{"compound": "monoclinic FrInS2", "space_group": "C2/c", "method": "DFT-PBEsol", "ε∞ (isotropic average)": 4.116, "mean long-wavelength refractive index": 2.029}
{"compound": "rhombohedral Sc2SnN", "space_group": "R-3m", "method": "SevenNet-0 (machine-learned potential)", "mean atomic volume [Å^3/atom]": 17.2}
{"compound": "In2TeS", "space_group": "Pmn21", "method": "DFT-PBEsol", "remark": "doubtful: it relaxed to a cell whose proportions differ from the given one's by over 8%", "mean atomic volume [Å^3/atom]": 27.4}
{"compound": "GeC", "space_group": "R-3m", "system": "-1% biaxial strain in the (0001) plane", "method": "DFT-r2SCAN", "a-axis lattice constant [angstrom]": 3.196, "unit cell dimension c [angstrom]": 16.42, "ρ [g/cm³]": 5.805, "mean nearest-neighbor separation [angstrom]": 1.778, "shortest Ge–X distance (X in the first shell) [angstrom]": 1.982, "maximum distance from Ge to its first-shell neighbors [angstrom]": 1.982}